Calculated properties

When GaNbO4 (space group C2/m) is calculated with DD-PBE0, the theoretical band gap is 5.77 eV.